Calculated properties

WGeSi (I4mm), (110) surface, 9.2 Å film | PBE | work function Φ: 4.2 eV
(11-20)-oriented In2GaN2As surface (No. 156), 5.4 Å film | PBE+D3(BJ) | calculated minimum direct energy gap: 0.533 eV
(100)-oriented SrAl4 surface (No. 139), 4.4 Å film | PBEsol | average nearest-neighbor distance ⟨d_NN⟩: 2.810 Å | vertical distance between the film's topmost and bottommost nuclei: 2.435 Å | minimum interatomic distance: 2.635 Å
Rb3TaO8 (No. 121), neutral V_{Rb} (12-fold site), 24-atom cell, from the pure elements | MS2 (remark: doubtful: it includes the strain energy of another functional's geometry) | energy of formation: 4.3 eV
(11-20)-oriented LiYGa4 surface (No. 187), 8.7 Å film | PBE | calculated electronic band gap: 0.0 eV
ordered Ga0.5Al0.5P (No. 115), neutral V_{P}, 32-atom cell | PBEsol (remark: doubtful) | net magnetic moment of the simulation cell (spin only): 0.476 μB | highest spin moment of any atom: 0.059 μB
Ge2Si (No. 156), neutral Ge_{Si} (site 4 of 4), 48-atom cell, Ge-rich | PET-OMat-S (machine-learned potential) | energy of formation: 0.0 eV
(100)-oriented CrNbO4 surface (No. 119), 7.7 Å film | PBEsol | VBM depth below vacuum: 4.9 eV
3R-MoSSe (R3m), sheet, 4 layers | PW91 (remark: doubtful) | CBM depth below vacuum: 5.7 eV
ZnCl2 (Pna21), (100) surface, 12.8 Å film | PBE0@PBE | VBM depth below vacuum: 8.6 eV
ZrTi5N6 (C2/m), (100) surface, 19.2 Å film | WC (remark: doubtful: it includes the strain energy of another functional's geometry) | surface energy σ: 1.7 J/m²
HfZr3Si4S4 (I4mm), Cl substituting for S (next to 5 Zr), 1 in 8 | r2SCAN | a-axis length: 5.020 Å | c lattice constant: 16.23 Å | mean dopant–neighbour distance over the 5 closest atoms: 2.763 Å | atomic volume change ΔΩ/Ω_0: 0.440 %